Simulation summary

rev-vdW-DF2//r2SCAN+rVV10 gives the reaction H(g) → H(surface) on H/Ge(100), coverage 9.4 H nm⁻², adsorbed on the clean p(2×2) buckled-dimer reconstruction (1.28 nm² cell) (remark: r2SCAN+rVV10 missed its lab check on metals; a rebuilt layer, which a real surface needn't reach) a mean reaction energy (from zero up to this coverage) of -2.71 eV.
RPBE//r2SCAN+rVV10 gives the reaction OH(surface) + HCl(g) → Cl(surface) + H2O(g) on hydroxylated m-HfO₂ (001) surface, bridging OH density 7.6 nm⁻², following replacement of 1.9 OH nm⁻² by Cl (1.05 nm² cell) (remark: not checked against measurements) a mean reaction energy (from zero up to this coverage) of -0.18 eV and a mean reaction energy (from 0.9 per nm² up to this coverage) of -0.48 eV.